First-principles data

At the harmonic transition-state theory on optB88-vdW//rev-vdW-DF2 level, O elimination from cyclo[CH(O)CHCHCHCHCH]* to give C6H6* and O* on the (321) facet of Mo (remark: the same calculation in rev-vdW-DF2 missed its lab check on barriers) shows a log₁₀ of the forward rate constant kf (s⁻¹) at 200 °C of 11.9, a log₁₀ of the forward rate constant kf (s⁻¹) at 300 °C of 12.2, a log₁₀ of the forward rate constant kf (s⁻¹) at 400 °C of 12.5 and a log10 of the reverse reaction rate per site in s⁻¹ at unit coverages and 300 °C of -2.4.

At the harmonic transition-state theory on RPBE//rev-vdW-DF2 level, the decomposition of surface-bound CH3NHC to surface-bound CH2NHC and hydrogen adatom on Ru(10-11) shows a log₁₀ of the forward rate constant kf (s⁻¹) at 200 °C of 4.4, a log₁₀ of the forward rate constant kf (s⁻¹) at 300 °C of 5.8, a log₁₀ of the forward rate constant kf (s⁻¹) at 400 °C of 6.9 and a log10 of the reverse reaction rate per site in s⁻¹ at unit coverages and 300 °C of 7.7.

According to harmonic transition-state theory on r2SCAN+rVV10//rev-vdW-DF2, Ir(CH2CHCCH2)(ads) → Ir(ads) + CH2CHCCH2(ads) on Ir(111) (remark: the same calculation in rev-vdW-DF2 missed its lab check on barriers) has a log₁₀ of the forward rate constant kf (s⁻¹) at 200 °C of 7.1, a log₁₀ of the forward rate constant kf (s⁻¹) at 300 °C of 8.0, a log₁₀ of the forward rate constant kf (s⁻¹) at 400 °C of 8.7 and a log10 of the reverse reaction rate per site in s⁻¹ at unit coverages and 300 °C of 7.6.

According to harmonic transition-state theory on rev-vdW-DF2, the reaction RhCp(CO)2* → Rh(CO)2* + (Cp)* on Rh(111) precovered with 12.7 H per nm² (1.57 nm² cell) (remark: this method missed its lab check on clean surfaces' barriers; DFT didn't follow the whole path; may be too fast, as any rise to the separated fragments isn't counted) has a log₁₀ of the forward rate constant kf (s⁻¹) at 200 °C of 6.9, a log₁₀ of the forward rate constant kf (s⁻¹) at 300 °C of 8.0, a log₁₀ of the forward rate constant kf (s⁻¹) at 400 °C of 8.7 and a common logarithm of the reaction probability per surface collision from the gas phase at 300 °C, layer blocking not included of 0.0.

According to harmonic transition-state theory on rev-vdW-DF2, the elementary step Ta(NH)Cl5* → Ta(HCl)NCl4* on the N termination of ε-TaN(10-11) (remark: this method missed its lab check on barriers; the path may rise further; only an estimate, as no saddle converged) has a log₁₀ of the forward rate constant kf (s⁻¹) at 200 °C of 3.8, a log₁₀ of the forward rate constant kf (s⁻¹) at 300 °C of 6.0, a log₁₀ of the forward rate constant kf (s⁻¹) at 400 °C of 7.5 and a log10 kr (s⁻¹) for the reverse reaction at 300 °C of 13.1.

According to harmonic transition-state theory on r2SCAN+rVV10//rev-vdW-DF2, scission of AlHI2* into AlHI* and I* on γ-TiAl(110) terminated by Al (remark: the same calculation in rev-vdW-DF2 missed its lab check on barriers; the slab's lower magnetic state isn't used) has a log₁₀ of the forward rate constant kf (s⁻¹) at 200 °C of 9.7, a log₁₀ of the forward rate constant kf (s⁻¹) at 300 °C of 10.2, a log₁₀ of the forward rate constant kf (s⁻¹) at 400 °C of 10.5, a log10 of the reverse reaction rate per site in s⁻¹ at unit coverages and 300 °C of 12.2 and a log10 of the reactive sticking coefficient at 300 °C of 0.0.

At the harmonic transition-state theory on r2SCAN+rVV10//rev-vdW-DF2 level, the CH2C(CH)CH2* fragmentation step giving CH2CCH2* + CH* on an IrAl(110) slab with an Al/Ir mixed termination (remark: the same calculation in rev-vdW-DF2 missed its lab check on barriers) shows a log₁₀ of the forward rate constant kf (s⁻¹) at 200 °C of 7.6, a log₁₀ of the forward rate constant kf (s⁻¹) at 300 °C of 8.7, a log₁₀ of the forward rate constant kf (s⁻¹) at 400 °C of 9.4 and a log10 of the reverse reaction rate per site in s⁻¹ at unit coverages and 300 °C of 9.3.

At the harmonic transition-state theory on RPBE//rev-vdW-DF2 level, the surface reaction CH3CH2CH2CH2_ads → CH3CH2CH2CH_ads + H_ads on NiSi(010) terminated by both Ni and Si atoms (axis convention b < a < c) shows a log₁₀ of the forward rate constant kf (s⁻¹) at 200 °C of -1.7, a log₁₀ of the forward rate constant kf (s⁻¹) at 300 °C of 0.9, a log₁₀ of the forward rate constant kf (s⁻¹) at 400 °C of 2.7 and a log10 of the reverse reaction rate per site in s⁻¹ at unit coverages and 300 °C of 0.2.